DFT results

At the r²SCAN level, a (112) slab of tetragonal ScRhAl5 [P4/mmm, tetragonal] shows a surface energy per unit area of 1.56 J/m^2.

At the GGA-PBEsol level, the (10-1) surface of NiOsSb6 [C2/m] (no spin) shows a surface energy per unit area of 0.87 J/m^2.

At the r2SCAN+rVV10 level, a (001) slab of tetragonal KSrNb2O6 [P4/mmm, tetragonal] shows a surface energy per unit area of 1.35 J/m^2.

According to r²SCAN, a (010) slab of orthorhombic Zr2NbC3 [Pnma, orthorhombic] has a surface energy per unit area of 1.56 J/m^2.

At the r²SCAN level, a (11-21) slab of trigonal V2Ru3Be [P-3m1, trigonal] shows a surface energy per unit area of 3.30 J/m^2.

At the r2SCAN+rVV10 level, a (130) slab of orthorhombic Y2Zn5Si [Cmcm, orthorhombic] shows a surface energy per unit area of 1.63 J/m^2.

According to r2SCAN+rVV10, a (11-20) slab of trigonal MgZn4Te5 [P3m1, trigonal] has a surface energy per unit area of 0.39 J/m^2.

According to r²SCAN, the (11-21) surface of Ti2Nb3Mo4 [P-3m1] has a surface energy per unit area of 2.66 J/m^2.